First-principles data

crystal, symmetry, case, method, remark, isotropic HFCC for lanthanum-139 [MHz], anisotropic ¹³⁹La hyperfine coupling constant b (A∥ = a + 2b) [MHz]
hexagonal La2O3, P-3m1, "defect pair of an O interstitial and substitutional Zr on the La site (O_i–Zr_La), charge 0, spin 1/2, about Cs symmetry, nucleus: La with 7 O at 2.37 to 2.71 Å, 2.55 Å from the atom with the most spin, mean of 2 alike", r²SCAN on HSE06 geometries, this charge is never the stable one; the isotropic part lacks core polarization, -12.3, 1.19
ordered Hf0.5Zr0.5O2, Pc, "defect pair of the H interstitial and substitutional La on the Zr site (H_i–La_Zr), polar orthorhombic phase, Hf and Zr in alternate (001) planes, charge +1, spin 1/2, about C1 symmetry, nucleus: La with 8 O at 2.30 to 2.91 Å and 1 H at 2.92 Å, part of the defect, 2.31 Å from the atom with the most spin", DD-PBE0 on HSE06 geometries, "a lower, rearranged state exists; the isotropic part lacks core polarization", 122, 49.7